{"formula": "glassy TeO2", "case": "reaction Te-O + H2O → Te-OH + H-O of one molecule with one Te-O bond, site selected as typical, Te–O distance 1.86 Å, first shell of 4 O for the attacked Te and 2 Te for the leaving O, Te–O–Te = 156°", "xc": "r2SCAN+rVV10", "remark": "barely checked against measurements; a learned potential made the glass; other bonds change too; probably about 0.2 eV too low, to judge by coupled cluster on molecules", "ΔE‡ (relative to the separated gas molecule and glass) [eV]": 1.26, "barrier height from the molecule's lowest-energy configuration adjacent to the bond [eV]": 1.69}
{"formula": "amorphous InGaZnO4", "case": "reaction Zn-O + CH3OH → Zn-OCH3 + H-O of one molecule with one Zn-O bond, at one 1.99 Å bond picked as typical, with the attacked Zn bonded to 5 O, and the leaving O to 3 Zn and 1 Ga at angles of 101°, 105° and 132° to the bond", "xc": "PBE0-D3(BJ) on r2SCAN+rVV10 geometries", "remark": "barely checked against measurements; a learned potential made the glass; other bonds change too; probably about 0.2 eV too low, to judge by coupled cluster on molecules; the search is unsure in glasses with a metal; a higher saddle may lie on the way", "ΔE‡ (relative to the separated gas molecule and glass) [eV]": 3.80, "barrier height from the molecule's lowest-energy configuration adjacent to the bond [eV]": 0.29}
{"formula": "OSG (SiCOH) with one methyl group per Si atom (modeled as Si22C22O33H66)", "case": "reaction Si-O + CH3OH → Si-OCH3 + H-O of one molecule with one Si-O bond, lowest identified by screening such bonds", "xc": "r2SCAN on r2SCAN+rVV10 geometries", "remark": "barely checked against measurements; the glass is a bond-switching model; probably about 0.2 eV too low, to judge by coupled cluster on molecules", "ΔE‡ (relative to the separated gas molecule and glass) [eV]": 1.29}
{"formula": "borophosphosilicate glass with three B and two P to 14 Si (modelled as Si28B6P4O75)", "case": "reaction Si-O + HBr → Si-Br + H-O of one molecule with one Si-O bond, lowest found in a search over such bonds", "xc": "r2SCAN on r2SCAN+rVV10 geometries", "remark": "barely checked against measurements; the glass is a bond-switching model; probably about 0.2 eV too low, to judge by coupled cluster on molecules; a higher saddle may lie on the way", "ΔE‡ (relative to the separated gas molecule and glass) [eV]": 1.06}
{"formula": "glassy GeSe", "case": "reaction Ge-Se + NH3 → Ge-NH2 + H-Se of one molecule with one Ge-Se bond, for cleavage of one representative 2.4 Å bond between the attacked Ge, bound to 2 Se and 2 Ge, and the leaving Se, bridging 2 Ge at 94°", "xc": "rev-vdW-DF2 on r2SCAN+rVV10 geometries", "remark": "barely checked against measurements; a learned potential made the glass; other bonds change too; probably about 0.2 eV too low, to judge by coupled cluster on molecules; a higher saddle may lie on the way", "ΔE‡ (relative to the separated gas molecule and glass) [eV]": 1.56, "barrier height from the molecule's lowest-energy configuration adjacent to the bond [eV]": 1.26}
{"formula": "bridged organosilica glass (SiCOH) with 25% CH2 and 75% O bridges (simulated as Si32C16O48H32)", "case": "reaction Si-C + CH3OH → Si-OCH3 + H-C of one molecule with one Si-C bond, attack on Si bonded to 3 O and 1 C, cleaving one 1.84 Å bond to C that carries 2 H and 2 Si, at 106°, 111° and 117° to that bond, site chosen for low product energy", "xc": "PBE0-D3(BJ) on r2SCAN+rVV10 geometries", "remark": "barely checked against measurements; the glass is a bond-switching model; probably about 0.2 eV too low, to judge by coupled cluster on molecules", "ΔE‡ (relative to the separated gas molecule and glass) [eV]": 1.70, "barrier height from the molecule's lowest-energy configuration adjacent to the bond [eV]": 2.37}
{"formula": "amorphous ZnSnO3", "case": "reaction Zn-O + H2 → Zn-H + H-O of one molecule with one Zn-O bond, lowest found in a search over such bonds", "xc": "r2SCAN on r2SCAN+rVV10 geometries", "remark": "barely checked against measurements; a learned potential made the glass; probably about 0.2 eV too low, to judge by coupled cluster on molecules; the search is unsure in glasses with a metal; reducing the cations instead may be far more favourable; the molecule may have easier ways to react; includes a lasting rearrangement of the glass", "ΔE‡ (relative to the separated gas molecule and glass) [eV]": 0.89}
{"formula": "amorphous LaAlO3", "case": "reaction Al-O + H2 → Al-H + H-O of one molecule with one Al-O bond, at one 1.76 Å bond picked for a low transition state, with the attacked Al bonded to 4 O, and the leaving O to 1 Al and 3 La at angles of 84°, 123° and 131° to the bond", "xc": "r2SCAN+rVV10", "remark": "barely checked against measurements; a learned potential made the glass; other bonds change too; probably about 0.2 eV too low, to judge by coupled cluster on molecules; the search is unsure in glasses with a metal; the attacked bond doesn't fully break; a higher saddle may lie on the way", "ΔE‡ (relative to the separated gas molecule and glass) [eV]": 1.01}
{"formula": "amorphous SiOCN with 11% H (modelled as Si40O40N18C10H14)", "case": "reaction Si-N + H2S → Si-SH + H-N of one molecule with one Si-N bond, mean over 3 typical bonds", "xc": "rev-vdW-DF2 on r2SCAN+rVV10 geometries", "remark": "barely checked against measurements; the glass is a bond-switching model; probably about 0.2 eV too low, to judge by coupled cluster on molecules; at some sites the attacked bond doesn't fully break", "ΔE‡ (relative to the separated gas molecule and glass) [eV]": 2.09, "barrier height from the molecule's lowest-energy configuration adjacent to the bond [eV]": 2.54}
{"formula": "amorphous SiOₓ with x = 1.75 (modelled as Si40O70)", "case": "reaction Si-O + H2 → Si-H + H-O of one molecule with one Si-O bond, at one 1.61 Å bond picked as typical, with the attacked Si bonded to 4 O, and the leaving O to 2 Si at an angle of 123° to the bond", "xc": "r2SCAN+rVV10", "remark": "barely checked against measurements; the glass is a bond-switching model; probably about 0.2 eV too low, to judge by coupled cluster on molecules; the highest of 2 saddles", "ΔE‡ (relative to the separated gas molecule and glass) [eV]": 2.74, "barrier height from the molecule's lowest-energy configuration adjacent to the bond [eV]": 2.83}
{"formula": "silanol-terminated SiO2(101) in the α-cristobalite structure, αOH = 4.9 OH/nm² (single silanols only)", "case": "reaction O-Ta(NMe2)4* + OH → O-Ta(NMe2)3(OH)* + NMe2 (ligand's substitution by a radical; following O-H* + Ta(NMe2)5 → O-Ta(NMe2)4* + HNMe2; the grafted Ta is bonded to one O of the surface), A = 1.63 nm² per surface cell", "xc": "HSE06-D3(BJ)//r2SCAN+rVV10", "remark": "not checked against measurements; a lower path may exist; the saddle may be that of another motion", "ΔE‡ measured from the infinitely separated reactants [eV]": -1.74, "activation energy of the reverse reaction starting from an intermediate [eV]": 0.35}
{"formula": "glassy MgSiO3", "case": "reaction Si-O + HBr → Si-Br + H-O of one molecule with one Si-O bond, at one 1.64 Å bond of the attacked SiO4 unit, selected for low transition-state energy, the leaving O bound to 2 Si and 1 Mg at 124° and 130° from the bond", "xc": "PBE0-D3(BJ) on r2SCAN+rVV10 geometries", "remark": "barely checked against measurements; a learned potential made the glass; other bonds change too; probably about 0.2 eV too low, to judge by coupled cluster on molecules; the search is unsure in glasses with a metal", "ΔE‡ (relative to the separated gas molecule and glass) [eV]": 1.78}
{"formula": "glassy GeS2", "case": "reaction Ge-S + NH3 → Ge-NH2 + H-S of one molecule with one Ge-S bond, for one 2.14 Å Ge–S bond chosen for its low-energy transition state, attacked Ge coordinated by 3 S, leaving S by 2 Ge, Ge–S–Ge angle 100°", "xc": "rev-vdW-DF2 on r2SCAN+rVV10 geometries", "remark": "barely checked against measurements; a learned potential made the glass; probably about 0.2 eV too low, to judge by coupled cluster on molecules; the attacked bond doesn't fully break", "ΔE‡ (relative to the separated gas molecule and glass) [eV]": -0.17, "barrier height from the molecule's lowest-energy configuration adjacent to the bond [eV]": 1.55}
{"formula": "borosilicate glass with a 4:15 molar ratio of boron to silicon (model composition Si30B8O72)", "case": "reaction B-O + HCl → B-Cl + H-O of one molecule with one B-O bond, for cleavage of one typical 1.36 Å bond between the B under attack (bound to 3 O) and the departing O (bound to 1 B and 1 Si, bond angle 149°)", "xc": "PBE0-D3(BJ) on r2SCAN+rVV10 geometries", "remark": "barely checked against measurements; the glass is a bond-switching model; probably about 0.2 eV too low, to judge by coupled cluster on molecules; the attacked bond doesn't fully break", "ΔE‡ (relative to the separated gas molecule and glass) [eV]": 0.90, "barrier height from the molecule's lowest-energy configuration adjacent to the bond [eV]": 1.13}
{"formula": "silicon (amorphous, hydrogenated, 10 at.% H, cell formula H12Si108)", "case": "reaction Si-Si + CH3OH → Si-OCH3 + H-Si of one molecule with one Si-Si bond, arithmetic mean across 3 typical bonds", "xc": "rev-vdW-DF2 on r2SCAN+rVV10 geometries", "remark": "barely checked against measurements; a learned potential made the glass; some cells of the glass have a lower form; probably about 0.2 eV too low, to judge by coupled cluster on molecules; many such bonds gave no path; at some sites the attacked bond doesn't fully break; at some sites a higher saddle may lie on the way", "ΔE‡ (relative to the separated gas molecule and glass) [eV]": 2.63}
{"formula": "glassy SnO2", "case": "reaction Sn-O + CH3OH → Sn-OCH3 + H-O of one molecule with one Sn-O bond, for one 1.92 Å Sn–O bond chosen for its low-energy transition state, attacked Sn coordinated by 6 O, leaving O by 2 Sn, Sn–O–Sn angle 140°", "xc": "PBE0-D3(BJ) on r2SCAN+rVV10 geometries", "remark": "barely checked against measurements; a learned potential made the glass; other bonds change too; probably about 0.2 eV too low, to judge by coupled cluster on molecules; the search is unsure in glasses with a metal; the attacked bond doesn't fully break", "ΔE‡ (relative to the separated gas molecule and glass) [eV]": 1.22}
{"formula": "amorphous Si46N32C26H28 (SiCN:H, [H] = 21 at.%)", "case": "reaction Si-H + HCl → Si-Cl + H2 of one molecule with one Si-H bond, r(Si–H) = 1.49 Å, one bond selected for low ETS, attacked Si CN = 1 (H) + 3 (C), leaving H CN = 1 (Si)", "xc": "r2SCAN on r2SCAN+rVV10 geometries", "remark": "barely checked against measurements; the glass is a bond-switching model; this glass's gap and easiest reactions may be those of defects; probably about 0.2 eV too low, to judge by coupled cluster on molecules", "ΔE‡ (relative to the separated gas molecule and glass) [eV]": 1.09, "barrier height from the molecule's lowest-energy configuration adjacent to the bond [eV]": 1.03}
{"formula": "amorphous La2Si2O7", "case": "reaction La-O + H2 → La-H + H-O of one molecule with one La-O bond, at one 2.43 Å bond picked as typical, with the attacked La bonded to 8 O, and the leaving O to 1 Si and 2 La at angles of 108° and 157° to the bond", "xc": "PBE0-D3(BJ) on r2SCAN+rVV10 geometries", "remark": "barely checked against measurements; a learned potential made the glass; other bonds change too; probably about 0.2 eV too low, to judge by coupled cluster on molecules; the search is unsure in glasses with a metal; the attacked bond doesn't fully break", "ΔE‡ (relative to the separated gas molecule and glass) [eV]": 1.57}
{"formula": "glassy ZrSiO4", "case": "reaction Zr-O + NH3 → Zr-NH2 + H-O of one molecule with one Zr-O bond, one typical site: 2.19 Å bond, attacked Zr with 7 O neighbors, leaving O with 1 Si and 2 Zr neighbors, angles to the bond 102° and 105°", "xc": "r2SCAN on r2SCAN+rVV10 geometries", "remark": "barely checked against measurements; a learned potential made the glass; other bonds change too; probably about 0.2 eV too low, to judge by coupled cluster on molecules; the search is unsure in glasses with a metal; leaves out any barrier to the bond's final parting; includes a lasting rearrangement of the glass", "ΔE‡ (relative to the separated gas molecule and glass) [eV]": 2.12}
{"formula": "glassy In2O3", "case": "reaction In-O + H2 → In-H + H-O of one molecule with one In-O bond, one typical site with d(In–O) = 2.23 Å, CN(attacked In) = 6 O, CN(leaving O) = 4 In, ∠In–O–In = 101°, 103° and 114° to this bond", "xc": "r2SCAN+rVV10", "remark": "barely checked against measurements; a learned potential made the glass; probably about 0.2 eV too low, to judge by coupled cluster on molecules; the search is unsure in glasses with a metal; reducing the cations instead may be far more favourable", "ΔE‡ (relative to the separated gas molecule and glass) [eV]": 1.75}
{"formula": "glassy As2Se3", "case": "reaction Se-Se + HCl → Se-Cl + H-Se of one molecule with one Se-Se bond, single bond picked as typical, 2.33 Å, attacked Se with Se/As neighbour counts 1/1, leaving Se with Se/As counts 1/1, angle 108° to the bond", "xc": "r2SCAN+rVV10", "remark": "barely checked against measurements; a learned potential made the glass; probably about 0.2 eV too low, to judge by coupled cluster on molecules; the highest of 2 saddles; a higher saddle may lie on the way", "ΔE‡ (relative to the separated gas molecule and glass) [eV]": 1.03, "barrier height from the molecule's lowest-energy configuration adjacent to the bond [eV]": 1.33}
{"formula": "glassy GeO2", "case": "reaction Ge-O + HCl → Ge-Cl + H-O of one molecule with one Ge-O bond, arithmetic mean across 3 typical bonds", "xc": "PBE0-D3(BJ) on r2SCAN+rVV10 geometries", "remark": "barely checked against measurements; a learned potential made the glass; probably about 0.2 eV too low, to judge by coupled cluster on molecules; at some sites the attacked bond doesn't fully break; a higher saddle may lie on the way; at some sites a higher saddle may lie on the way", "ΔE‡ (relative to the separated gas molecule and glass) [eV]": 0.79, "barrier height from the molecule's lowest-energy configuration adjacent to the bond [eV]": 1.08}
{"formula": "Ge(100) 2×1 with both atoms of every dimer bearing one H", "case": "etch step I(g) → I (on its neighbour Ge), with the surface's Ge-Ge (the named bond) parted, and Ge-H formed (the first reaction of I• near the Ge-Ge dimer bond of (*Ge)2(*GeH)GeI), surface area of 1.28 nm² per cell", "xc": "rev-vdW-DF2//r2SCAN+rVV10", "remark": "r2SCAN+rVV10 missed its lab check on barriers; a barrierless path may exist; another bond may react more easily; semilocal DFT tends to lower or remove radicals' barriers; without the halogen atom's spin-orbit coupling", "relative energy of the transition state, with the separated reactants as zero [eV]": -0.87}
{"formula": "hydrogenated amorphous silicon carbide (SiC:H) with 42% H (modelled as Si40C44H60)", "case": "reaction Si-C + H2S → Si-SH + H-C of one molecule with one Si-C bond, lowest found in a search over such bonds", "xc": "PBE0-D3(BJ) on r2SCAN+rVV10 geometries", "remark": "barely checked against measurements; the glass is a bond-switching model; probably about 0.2 eV too low, to judge by coupled cluster on molecules", "ΔE‡ (relative to the separated gas molecule and glass) [eV]": 1.23}
{"formula": "glassy CaMgSi2O6", "case": "reaction Si-O + NH3 → Si-NH2 + H-O of one molecule with one Si-O bond, for one 1.7 Å Si–O bond chosen for its low-energy transition state, attacked Si coordinated by 5 O, leaving O by 2 Si, Si–O–Si angle 126°", "xc": "PBE0-D3(BJ) on r2SCAN+rVV10 geometries", "remark": "barely checked against measurements; a learned potential made the glass; other bonds change too; probably about 0.2 eV too low, to judge by coupled cluster on molecules; the search is unsure in glasses with a metal", "ΔE‡ (relative to the separated gas molecule and glass) [eV]": 1.06}
{"formula": "Si42C10O64 model of amorphous silicon oxycarbide containing 9 at.% carbon and no hydrogen", "case": "reaction Si-C + CH3OH → Si-OCH3 + H-C of one molecule with one Si-C bond, attack at Si bearing 3 O and 1 C, at one 1.94 Å bond selected for a low-energy TS, leaving C attached to 4 Si with its other bonds at 106°, 110° and 114° to this one", "xc": "PBE0-D3(BJ) on r2SCAN+rVV10 geometries", "remark": "barely checked against measurements; the glass is a bond-switching model; probably about 0.2 eV too low, to judge by coupled cluster on molecules", "ΔE‡ (relative to the separated gas molecule and glass) [eV]": 0.29, "barrier height from the molecule's lowest-energy configuration adjacent to the bond [eV]": 0.94}
{"formula": "porous organosilicate glass (SiCOH) with a CH3:Si ratio of 2:3 (Si27C18O45H54 model)", "case": "reaction Si-O + CH3OH → Si-OCH3 + H-O of one molecule with one Si-O bond, for one 1.61 Å Si–O bond chosen for its low-energy transition state, attacked Si coordinated by 4 O, leaving O by 2 Si, Si–O–Si angle 148°", "xc": "PBE0-D3(BJ) on r2SCAN+rVV10 geometries", "remark": "barely checked against measurements; the glass is a bond-switching model; probably about 0.2 eV too low, to judge by coupled cluster on molecules", "ΔE‡ (relative to the separated gas molecule and glass) [eV]": 0.84, "barrier height from the molecule's lowest-energy configuration adjacent to the bond [eV]": 1.11}
{"formula": "silicon-rich a-SiN:H ([H] = 13 at.%, cell composition Si52N56H16)", "case": "reaction Si-H + NH3 → Si-NH2 + H2 of one molecule with one Si-H bond, r(Si–H) = 1.48 Å, one bond selected for low ETS, attacked Si CN = 1 (H) + 3 (N), leaving H CN = 1 (Si)", "xc": "r2SCAN on r2SCAN+rVV10 geometries", "remark": "barely checked against measurements; the glass is a bond-switching model; other bonds change too; probably about 0.2 eV too low, to judge by coupled cluster on molecules; a higher saddle may lie on the way", "ΔE‡ (relative to the separated gas molecule and glass) [eV]": 1.05}
{"formula": "glassy WO3", "case": "reaction W-O + H2S → W-SH + H-O of one molecule with one W-O bond, site selected as typical, W–O distance 1.93 Å, first shell of 6 O for the attacked W and 2 W for the leaving O, W–O–W = 109°", "xc": "r2SCAN+rVV10", "remark": "barely checked against measurements; a learned potential made the glass; its cells are open ones, with large voids; probably about 0.2 eV too low, to judge by coupled cluster on molecules; the search is unsure in glasses with a metal; the attacked bond doesn't fully break; a higher saddle may lie on the way", "ΔE‡ (relative to the separated gas molecule and glass) [eV]": 0.64, "barrier height from the molecule's lowest-energy configuration adjacent to the bond [eV]": 1.15}
{"formula": "carbon-doped oxide (SiCOH) with one CH3 for every three Si (amorphous Si30C10O55H30 model)", "case": "reaction Si-O + H2S → Si-SH + H-O of one molecule with one Si-O bond, arithmetic mean across 3 typical bonds", "xc": "r2SCAN+rVV10", "remark": "barely checked against measurements; the glass is a bond-switching model; probably about 0.2 eV too low, to judge by coupled cluster on molecules; at some sites the attacked bond doesn't fully break", "ΔE‡ (relative to the separated gas molecule and glass) [eV]": 2.04, "barrier height from the molecule's lowest-energy configuration adjacent to the bond [eV]": 2.33}
{"formula": "Si(100)-(2×1), with one Cl on each dimer atom", "case": "etch step Cl(g) → Cl (on its neighbour Si), with the surface's Si-Si parted (the first reaction of Cl• near the C-Si back bond of (*Si)2CCl2; once the site has reacted with 1 Cl2; C in place of the reacting Si atom), 1.18 nm² cell", "xc": "RPBE//r2SCAN+rVV10", "remark": "r2SCAN+rVV10 missed its lab check on barriers; a lower path may exist; another bond may react more easily; includes the strain of a crowded layer; its electronic state is in doubt; semilocal DFT tends to lower or remove radicals' barriers; the etchant has already bound at the start; the path was followed in a higher electronic state; the saddle may be that of another motion; without the halogen atom's spin-orbit coupling", "relative energy of the transition state, with the separated reactants as zero [eV]": 0.16}
{"formula": "glassy MgAl2O4", "case": "reaction Mg-O + HF → Mg-F + H-O of one molecule with one Mg-O bond, single 1.96 Å bond chosen for low ETS, 5 O around the attacked Mg, 2 Al and 1 Mg around the leaving O, whose other bonds make 109° and 133° with this one", "xc": "PBE0-D3(BJ) on r2SCAN+rVV10 geometries", "remark": "barely checked against measurements; a learned potential made the glass; other bonds change too; probably about 0.2 eV too low, to judge by coupled cluster on molecules; the search is unsure in glasses with a metal; the attacked bond doesn't fully break", "ΔE‡ (relative to the separated gas molecule and glass) [eV]": -0.20}